At the PBEsol+U level, monoclinic CdO16W4Zn3 (P2) (ε_biax = -1% in the (100) plane) shows a calculated band-gap energy of 3.04 eV.